According to HSE06, monoclinic KLiMnO$_{2}$ (space group C2/m) (ferromagnetic (010) planes stacked antiferromagnetically) has a calculated band gap of 2.35 eV.

At the OFR2 level, hexagonal FePdS$_{2}$ (space group P$\bar{6}$m2) shows a net magnetic moment of 0.45 μB/atom.

At the HSE03 level, rhombohedral V$_{2}$Mo$_{3}$ (space group R$\bar{3}$m) shows a volume of 14.4 Å³/atom.

According to MS2, trigonal Ga$_{4}$Al$_{2}$PSb$_{5}$ (space group P3m1) (remark: doubtful: the gap is so narrow that the bands may be inverted) has a hole mass (harmonic mean over directions) of 0.142 m_e.